DFT results

At the r²SCAN level, cubic BN (-1.2% uniaxial strain along [001]) shows a lowest q = 0 optical phonon frequency ν_opt (minus sign if imaginary) of 1047 cm^-1, a κl,avg (300 K) of 875.7 W/(m K), a lattice thermal conductivity perpendicular to the c axis at 300 K of 883.0 W/(m K), a c-axis lattice thermal conductivity at 300 K of 861.2 W/(m K) and an isotropic average of the lattice thermal conductivity tensor at 300 K in the absence of isotopic disorder of 1965 W/(m K). Measurements on unstrained BN (cubic, F-43m) find a thermal conductivity of 6 W/(cm K) (polycrystal). Measurements on unstrained BN (zinc blende, F-43m) find a thermal conductivity of 7.4 W/(cm K), or 740 W/(m K) (300 K, highest experimentally achieved). Measurements on unstrained BN (zincblende, F-43m) find a thermal conductivity of 7.6 W/(cm K) (298 K).
At the PBEsol on HSE06 bands + spin-orbit coupling level, AlN (space group P4_2/mnm, no. 136) shows an electron mobility (directional average, 300 K) of 1080 cm²/(V s), a basal-plane electron mobility at 300 K of 1070 cm²/(V s), an electron mobility parallel to c at 300 K of 1099 cm²/(V s), a p-type carrier mobility at 300 K (orientational average) of 69.67 cm²/(V s), a hole mobility in the ab plane at 300 K of 87.14 cm²/(V s) and a c-axis hole mobility at 300 K of 34.74 cm²/(V s). As measured, AlN (P63mc) has an electron mobility of 426 cm²/(V s) and a hole mobility of 14 cm²/(V s) (298 K). As measured, AlN (wurtzite, P63mc) has a hole mobility of 14 cm²/(V s) (300 K, intrinsic).
According to DFT-LDA, Hf3TiCN3 (space group Pmmm) (remark: doubtful: it includes the strain energy of another functional's geometry) has a formation enthalpy of -1.94 eV/atom.
At the mBEEF level, Sc3SiTeSe (space group Imm2) shows a mean atomic volume of 22.4 Å3/atom.